According to HSE06 hybrid DFT, a neutral vacancy on the Sb sublattice (V_Sb) in Li4Cs2AsSb in Pmm2 (32-atom cell, from the pure elements) (remark: doubtful: it includes the strain energy of another functional's geometry) has an E_form of 4.0 eV.
At the r2SCAN meta-GGA level, a neutral vacancy on the Ca sublattice (V_Ca) in AlY2CaO in P4/mmm (30-atom cell) shows a density of states within about 0.4 eV of the Fermi energy of 0.368 states/eV per atom.
At the HSE06 hybrid DFT level, GaInS2Se in Cm shows a lattice constant a of 13.18 angstrom, a lattice parameter b of 3.834 angstrom, a c of 5.599 angstrom, a crystallographic density Dx of 4.250 g cm⁻³, a mean distance to the closest neighbouring atom of 2.366 angstrom and a conventional unit-cell parameter β of 115.2 deg.
At the MACE-MPA-0 (machine-learned potential) level, FeIr2 in P-3m1 shows an incompressibility of 284 GPa.
According to r2SCAN meta-GGA, the (010) surface of Ga2In2N3As in Cm (3.4 Å film) has a calculated Eg (direct) of 2.189 eV.
At the DFT (PBEsol) level, the (100) surface of LiNbWO6 in P-421m (9.4 Å film) shows an electron affinity of 4.7 eV.
According to HSE06 hybrid DFT, the (010) surface of Ga5Co6Hf in Cmmm (18.3 Å film) (remark: doubtful) has a workfunction of 4.5 eV.
At the vdW-DF2 level, Ga replacing Zn (Ga_Zn) in lithium niobate-type zinc metagermanate (1 in 8) shows a calculated largest gap near EF of 0.536 eV and a calculated highest occupied to lowest unoccupied eigenvalue gap of 0.000 eV.
At the vdW-DF3-opt1 level, the (11-20) surface of Sc4Ru2PdGa in R-3m (11.4 Å film) (remark: doubtful: it includes the strain energy of another functional's geometry) shows a γ_surf of 1.7 J m⁻².
According to BLYP, a (11-20)-oriented film of IrLaAs2 (about 10 Å thick (on the ordered crystal's own axes)) has a density of states within about 0.2 eV of the Fermi energy of 0.544 states/eV per atom.
At the r2SCAN meta-GGA level, Zn substituting for Co (5-fold site) in YCo2Ge2 in Cmme (1 in 12) shows a lattice constant a of 5.676 angstrom, a lattice parameter b of 5.678 angstrom, a c of 9.715 angstrom, an average distance from the dopant site to its 5 nearest neighbors of 2.501 angstrom and a per-atom volume change ΔV/V0 of 1.279 %.
At the PBEsol+U level, the (010) surface of AgCoF4 in Cmmm (10.9 Å film) (remark: not the ground state) shows a maximum atom-resolved spin moment of 3.165 Bohr magnetons.
According to SevenNet-0 (machine-learned potential), InNi3Au in C2/m has a G_VRH of 22.95 GPa, a Young's modulus (Voigt–Reuss–Hill average) of 65.39 GPa, a maximum zone-centre phonon frequency ω_max of the modelled cell of 278.3 cm-1, a Poisson's ratio from the Hill-averaged bulk and shear moduli of 0.424, a longitudinal sound speed in the polycrystalline material of 3.917 km s⁻¹ and a polycrystalline shear wave velocity of 1.419 km s⁻¹.
At the HSE06+D3(BJ) level, an isolated sheet of GaIn3Se3S in Pm (1 layer) shows a calculated Eg (direct) of 2.509 eV and an orientationally averaged effective hole mass (harmonic average) of 3.734 mₑ.
At the N12 level, the (10-10) surface of Pt2V3Nb3 in R32 (10.1 Å film) (remark: doubtful: it includes the strain energy of another functional's geometry) shows a γ_surf of 2.8 J m⁻².
According to DFT (PBEsol), Pd substituting for Li in LiBa2AgP2 in P-6m2 (1 in 4) has a substitutional energy of 0.3 eV.
At the DFT (PBEsol) level, AuPt in R-3m shows a density of states within about 0.4 eV of the Fermi energy of 0.667 states/eV per atom.
According to r²SCAN+D3(BJ), BiTi in P4/nmm has a lattice constant a of 3.511 angstrom, a c of 7.772 angstrom, a crystallographic density Dx of 8.904 g cm⁻³, a mean distance to the closest neighbouring atom of 2.896 angstrom and an average layer-to-layer distance of 7.772 angstrom.
According to PET-MAD-S 1.6 (machine-learned potential), the (11-20) surface of Al2InPSb2 in P3m1 (4.3 Å film) has a γ_surf of 0.4 J m⁻².
At the HSE06 hybrid DFT level, Ni14MnTa in P4/mmm shows a maximum atom-resolved spin moment of 3.902 Bohr magnetons.
According to HSE06 hybrid DFT, Cu7Al3 in C2/m (remark: doubtful: it includes the strain energy of another functional's geometry) has a formation energy per atom of -0.2 eV atom⁻¹.
At the DFT (PBEsol) level, AlCuZr in P-62m (remark: without LO-TO splitting) shows a maximum zone-center phonon frequency (no LO-TO splitting) of 342 cm-1.
According to DFT (PBEsol), Ti replacing In (Ti_In) (next to 3 As and 1 Sb) in Al2InAs2Sb in Pm (1 in 4) has a substitutional energy of 0.2 eV.
According to r²SCAN+rVV10, Cu2ScYO4 in P-3m1 has a calculated bandgap energy of 2.7 eV.
At the SevenNet-l3i5 (machine-learned potential) level, Zn2CdS2Te in P3m1 shows a lowest optical-branch frequency at the BZ center (negative for an imaginary mode) of 41.45 cm-1.
At the TASK level, KTlCl2 in Fm-3m shows an orientationally averaged effective hole mass (harmonic average) of 1.857 mₑ.
According to SCAN+rVV10, the (11-20) surface of SnPbMgS3 in P3m1 (9.9 Å film) has a valence band maximum below the vacuum level of 4.5 eV.
At the r²SCAN+D3(BJ) level, WNb2TaS8 in Pmm2 shows a lattice constant a of 3.288 angstrom, a lattice parameter b of 12.23 angstrom, a c of 5.712 angstrom, a crystallographic density Dx of 5.836 g cm⁻³, a mean distance to the closest neighbouring atom of 2.438 angstrom and an average distance between Ta and its 6 nearest neighbours of 2.458 angstrom.
According to PBEsol+D3(BJ), Cd substituting for Bi in Cs3Bi2Cl9 in P321 (1 in 4) (remark: doubtful: it includes the strain energy of another functional's geometry) has a substitutional energy of 1.4 eV.
At the DFT (PBEsol) level, Cr replacing vanadium (Cr_V) (site 3 of 3) in pentavanadium octasulfide in C2/m (1 in 10) shows a density of states within about 0.4 eV of the Fermi energy of 0.648 states/eV per atom, a spin polarisation in the vicinity of the Fermi level of 16.05 %, a total spin moment ms of the cell of 4.239 Bohr magnetons and a maximum atom-resolved spin moment of 1.674 Bohr magnetons.
At the r2SCAN meta-GGA level, neutral interstitial Cu (Cu_i) in CuCsSe4 in P2_12_12_1 (48-atom cell) shows a largest host-atom relaxation distance of 0.565 angstrom.
At the r²SCAN-L level, NiNa2KO2 in I4/mmm shows a V/N of 16 Å³/atom.